Computed values

initially adsorbate-free p(2×2) asymmetric-dimer Si(100) slab with Cl added at an areal density of 10.2 nm⁻², one impact of a neutral 25 eV Ar atom, incident along the normal, aimed at a point 0.1 Å from the middle of the widest gap between the top atoms, on a line that passes 0.29 Å from Cl 1.1 Å below the top and 0.60 Å from Si 3.0 Å below the top, slab at 0 K, depths below the host's highest atom, negative above it by r2SCAN molecular dynamics (remark: one trajectory, not a mean) → E_kin,slab(t = 60.1 fs) 16.59 eV, E_kin,slab(t = 91.1 fs) 11.72 eV, E_kin,slab(t = 164.9 fs) 8.05 eV, E_kin,slab(t = 200.9 fs) 7.25 eV, E_kin,slab(t = 236.9 fs) 8.46 eV, E_kin,slab(t = 308.9 fs) 7.04 eV
W(100) without adsorbates, one impact of a neutral 15 eV He atom, normally incident, aimed 1.87 Å from a top-layer W atom and 0.60 Å from one 1.5 Å deep, substrate temperature 0 K, depths relative to the highest substrate atom, negative above it by r2SCAN molecular dynamics (remark: one trajectory, not a mean) → E_kin,slab(t = 0.5 fs) 0.00 eV, E_kin,slab(t = 2.9 fs) 0.00 eV, E_kin,slab(t = 5.4 fs) 0.00 eV, E_kin,slab(t = 7.9 fs) 0.00 eV, E_kin,slab(t = 10.5 fs) 0.00 eV, E_kin,slab(t = 13.4 fs) 0.02 eV